clean (111) surface of copper, surface Cu atom (bonded to 9 Cu, and to Cl of the adsorbate; 0.1 Å above the adsorbate-free surface's top heavy atom; one of 6 alike) beside the adsorbed product of the step SiH2Cl* → SiH2* + Cl* (earlier: SiH2Cl2 dissociates at its bond to Cl), coverage 1.14 × 10¹⁴ cm⁻² | r2SCAN ΔSCF on r2SCAN+rVV10 geometries (remark: its lab check passed, but had no case like this; the product may have lower forms) | E_B(Cu 2p3/2) (E_F = 0, calibrated to one experimental line): 932.55 eV | Cu 2p3/2 chemical shift referenced to the substrate's own Cu 2p3/2 line: -0.26 eV | Cu 2p3/2 CLS in the initial-state approximation, relative to the substrate peak: -0.39 eV | relaxation contribution to the Cu 2p3/2 chemical shift with respect to the substrate peak: 0.13 eV